When InGaAlSb3 [Imm2] is calculated with r2SCAN+rVV10, the density ρ is 5.21 g/cm3, the E_hull (compound itself excluded from the hull) is 13 meV/atom and the energy of cohesion is 3.17 eV atom⁻¹.

We ran r²SCAN on Tl2MnSnSe4 [I-42m] and found that its magnetic moment is 0.0 Bohr magnetons per atom.

We ran r²SCAN on NiV2Te2O10 [P-1] and found that its magnetic moment is 0.0 Bohr magnetons per atom.

We ran GGA-PBEsol on LaHg2Bi [P4/mmm] and found that its K0 is 58 GPa.

We ran r2SCAN+rVV10 on CuIn2PS2 [I-4m2] and found that its cell volume per atom is 22 Å3/atom.

When Sr2Mn2Sb2O [P63/mmc] is calculated with r2SCAN+rVV10, the density ρ is 5.24 g/cm3, the E_hull (compound itself excluded from the hull) is -18 meV/atom and the energy of cohesion is 4.11 eV atom⁻¹.

When BaBi2O6 [P-31m] is calculated with r²SCAN, the lattice contribution to the thermal conductivity along a at 300 K (Boltzmann transport, r2SCAN functional) is 4.95 W/(m·K), the κL along b at 300 K (r2SCAN, phonon BTE) is 4.95 W/(m·K), the lattice thermal conductivity along [001] at 300 K obtained by solving the BTE with r2SCAN force constants is 2.60 W/(m·K), the phonon mean free path at which the normalized cumulative κL reaches 0.5 (BTE with r2SCAN, T = 300 K) is 21.8 nm, the mean κ_lat at 300 K with no phonon–isotope scattering (r2SCAN phonon BTE) is 4.17 W/(m·K) and the proportion of heat-carrying phonon scattering due to four-phonon interactions in an r2SCAN BTE calculation at 300 K is 6.5 %.

We ran derived from AMSET without the carriers' screening of phonons (r2SCAN's bands fitted to HSE06's, with spin-orbit coupling), and from the phonons' Boltzmann equation (r2SCAN+rVV10) on CdAlSbSe [Pmn21] (temperature: 600, bands: hse06, carriers: holes, doping: 19) and found that its ZT_max (p-type, T = 600 K, κph scaled from 300 K) is 0.216.

When Nb8Tc [I4/mmm] is calculated with linear response in r2SCAN, the λ is 1.21.

When Cu2NiSiO5 [C2/c] is calculated with r2SCAN+U, the cell volume per atom is 11 Å3/atom.

We ran r²SCAN on the (201) surface of HfTi3C4 [Cmmm] and found that its work function is 4.4 eV.

When Mg3Ag2 [I4/mmm] is calculated with G₀W₀@r2SCAN, the G0W0 electron lifetime at 2 eV is 11.8 fs, the G0W0 electron inelastic mean free path at 2 eV is 12.9 nm, the G0W0 electron inelastic mean free path at 5 eV is 2.89 nm, the inelastic lifetime τ of 2 eV holes in the G0W0 approximation is 7.7 fs and the G0W0 hole inelastic mean free path at 2 eV is 9.0 nm.